Simulation summary

When the reaction O-H* + Ru(EtCp)2 → O-Ru(EtCp)* + EtCpH (Ru(EtCp)2 = bis(ethylcyclopentadienyl)ruthenium) at a full inhibitor layer of butyltrihydroxysilane (bound by Si(nBu)(OH)3 + H* → SiC4H11O2* + H2O; 2.8 per nm²) on amorphous SiO2 with 4.1 OH/nm² (supercell area 1.45 nm², p_gas = 10 Pa) is calculated with transition-state theory on HSE06-D3(BJ)//r2SCAN+rVV10 (remark: not checked against measurements; from a constrained structure, not a true saddle; one patch of a glass that a learned potential made; the slab has a lower form; with estimated vibrations), the lg(r_net / s⁻¹) per site, competing pathways excluded, T = 150 °C is -34.0, the lg(r_net / s⁻¹) per site, competing pathways excluded, T = 250 °C is -28.1 and the lg(r_net / s⁻¹) per site, competing pathways excluded, T = 350 °C is -24.1.
When the reaction Hf(NO3)4 → HfN4O12* (with its ring open) at a full inhibitor layer of acetylacetone (enol) (bound by Hacac → C5H7O2* + ½ H2; 2.7 per nm²) on W (110), bare (supercell area 1.48 nm², p_gas = 10 Pa) is calculated with transition-state theory on rev-vdW-DF2//r2SCAN+rVV10 (remark: not checked against measurements; an upper limit; other bonds change too; with estimated vibrations), the lg(r_net / s⁻¹) per site, competing pathways excluded, T = 150 °C is 4.1, the lg(r_net / s⁻¹) per site, competing pathways excluded, T = 250 °C is 4.0 and the lg(r_net / s⁻¹) per site, competing pathways excluded, T = 350 °C is 4.0.
We ran transition-state theory on optB88-vdW//r2SCAN+rVV10 on the reaction HfCp(NMe2)3 → C11H22HfN3* + H* (by C-H scission; HfCp(NMe2)3 = (cyclopentadienyl)tris(dimethylamido)hafnium) at a full inhibitor layer of butyl(dimethylamino)dimethylsilane (bound by SiMe2(nBu)(NMe2) → SiC8H20N* + ½ H2; 1.3 per nm²), less one molecule per cell, on Cu (111), bare (supercell area 1.48 nm², p_gas = 10 Pa) (remark: not checked against measurements; assumes that the H is carried off; with estimated vibrations) and found that its lg(r_net / s⁻¹) per site, competing pathways excluded, T = 150 °C is 4.1, its lg(r_net / s⁻¹) per site, competing pathways excluded, T = 250 °C is 3.9 and its lg(r_net / s⁻¹) per site, competing pathways excluded, T = 350 °C is 3.2.
When the reaction HfCpCl3 → C5H4Cl3Hf* + H* (by C-H scission; HfCpCl3 = trichloro(cyclopentadienyl)hafnium) at a full inhibitor layer of acetic acid (bound by AcOH → C2H3O2* + ½ H2; 7.6 per nm²) on Ru (0001), bare (supercell area 1.57 nm², p_gas = 10 Pa) is calculated with transition-state theory on r2SCAN+rVV10 (remark: not checked against measurements; a surface atom is drawn up, over an unknown barrier; from a constrained structure, not a true saddle; the final products' energy is unknown; the inhibitors move aside, over an unknown barrier; with estimated vibrations), the lg(r_net / s⁻¹) per site, competing pathways excluded, T = 150 °C is -73.2, the lg(r_net / s⁻¹) per site, competing pathways excluded, T = 250 °C is -59.6 and the lg(r_net / s⁻¹) per site, competing pathways excluded, T = 350 °C is -50.3.
When the reaction SiMe3(NEt2) → SiMe3* + NEt2* (SiMe3(NEt2) = (diethylamino)trimethylsilane) on amorphous Al2O3 with 7.2 OH per nm² (1.11 nm² cell, gas at 10 Pa) is calculated with transition-state theory on r2SCAN+rVV10 (remark: this method missed its lab check on sticking probabilities; one patch of a glass that a learned potential made; the product can fall back, so it assumes a further step that takes 1 s; the slab has a lower form; with estimated vibrations), the lg(r_net / s⁻¹) per site, competing pathways excluded, T = 150 °C is -9.8, the lg(r_net / s⁻¹) per site, competing pathways excluded, T = 250 °C is -8.9, the lg(r_net / s⁻¹) per site, competing pathways excluded, T = 350 °C is -9.8 and the lg(r_net / s⁻¹) per site, competing pathways excluded, T = 450 °C is -10.8.
When the reaction Hf(NMe2)4 → HfC8H24N4(H)* (in which the surface's O-H bond parts, with what it took from the surface in brackets; Hf(NMe2)4 = tetrakis(dimethylamido)hafnium) at a full inhibitor layer of 3-hexyne (bound by hexyne + H* → C6H11*; 2.5 per nm²), less one molecule per cell, on amorphous HfO2 with 6.7 OH per nm² (1.19 nm² cell, gas at 10 Pa) is calculated with transition-state theory on ωB97M-V//r2SCAN+rVV10 (remark: not checked against measurements; an unconfirmed saddle; one patch of a glass that a learned potential made; the product can fall back, so it assumes a further step that takes 1 s; with estimated vibrations), the lg(r_net / s⁻¹) per site, competing pathways excluded, T = 150 °C is 0.1, the lg(r_net / s⁻¹) per site, competing pathways excluded, T = 250 °C is -3.9 and the lg(r_net / s⁻¹) per site, competing pathways excluded, T = 350 °C is -6.6.
We ran transition-state theory on r2SCAN+rVV10 on the reaction Mo(PhEt)2 → C16H19Mo* + H* (by C-H scission; Mo(PhEt)2 = bis(ethylbenzene)molybdenum) at a full inhibitor layer of 3-hexyne (bound by hexyne → C6H9* + ½ H2; 3.3 per nm²), less one molecule per cell, on Mo (110), bare (supercell area 1.54 nm², p_gas = 10 Pa) (remark: not checked against measurements; a structure isn't fully relaxed; assumes that the H is carried off; with estimated vibrations) and found that its lg(r_net / s⁻¹) per site, competing pathways excluded, T = 150 °C is 1.6, its lg(r_net / s⁻¹) per site, competing pathways excluded, T = 250 °C is 0.8 and its lg(r_net / s⁻¹) per site, competing pathways excluded, T = 350 °C is 0.4.
We ran transition-state theory on HSE06-D3(BJ)//r2SCAN+rVV10 on the reaction [C5H9O2]* + MoCl5 → Cl* + [C5H9O2]MoCl4 at a full inhibitor layer of pivalic acid (bound by tBuCOOH + NH2* → C5H9O2* + NH3; 3.4 per nm²), less one molecule per cell, on non-crystalline Si3N4 with 4.3 surface NH2 and 4.3 surface NH per square nanometer (supercell area 1.16 nm², p_gas = 10 Pa) (remark: not checked against measurements; its edge-sharing tetrahedra may be unusually reactive; its electronic state is in doubt; one patch of a glass that a learned potential made; the slab has a lower form; with estimated vibrations) and found that its lg(r_net / s⁻¹) per site, competing pathways excluded, T = 250 °C is -21.5, its lg(r_net / s⁻¹) per site, competing pathways excluded, T = 400 °C is -17.2 and its lg(r_net / s⁻¹) per site, competing pathways excluded, T = 550 °C is -14.4.
We ran transition-state theory on optB88-vdW//r2SCAN+rVV10 on the reaction [C4H9S]* + Ru(EtCp)(dmpd) → dmpd* + [C4H9S]Ru(EtCp) (Ru(EtCp)(dmpd) = (2,4-dimethylpentadienyl)(ethylcyclopentadienyl)ruthenium) at a full inhibitor layer of butanethiol (bound by BuSH → C4H9S* + ½ H2; 5.6 per nm²) on bare TiN(100) (1.78 nm² cell, gas at 10 Pa) (remark: not checked against measurements; from a constrained structure, not a true saddle; the final products' energy is unknown; the reference layer relaxed to a lower form; with estimated vibrations) and found that its lg(r_net / s⁻¹) per site, competing pathways excluded, T = 150 °C is -95.3, its lg(r_net / s⁻¹) per site, competing pathways excluded, T = 250 °C is -77.3 and its lg(r_net / s⁻¹) per site, competing pathways excluded, T = 350 °C is -65.1.
We ran transition-state theory on r2SCAN+rVV10 on the reaction AlMe2(OiPr) → C5H12AlO* + H* (by C-H scission; AlMe2(OiPr) = isopropoxodimethylaluminium) on Co (0001), bare (supercell area 0.84 nm², p_gas = 10 Pa) (remark: this method missed its lab check on sticking probabilities; assumes that the H is carried off; with estimated vibrations) and found that its lg(r_net / s⁻¹) per site, competing pathways excluded, T = 150 °C is 4.4, its lg(r_net / s⁻¹) per site, competing pathways excluded, T = 250 °C is 4.3, its lg(r_net / s⁻¹) per site, competing pathways excluded, T = 350 °C is 4.3 and its lg(r_net / s⁻¹) per site, competing pathways excluded, T = 450 °C is 4.3.